First-principles data

When neutral tellurium on the arsenic site (Te_As) in La₂AsTe (R3̄m, #166) (simulation box of 28 atoms) is calculated with HSE, the mean density of states in a window of roughly ±0.4 eV centred on E_F is 0.345 states/eV per atom.

When neutral scandium on the calcium site (Sc_Ca) in CaScAu₄Al₂ (R3̄m, #166) (simulation box of 32 atoms) is calculated with MN15-L, the mean density of states in a window of roughly ±0.4 eV centred on E_F is 0.391 states/eV per atom.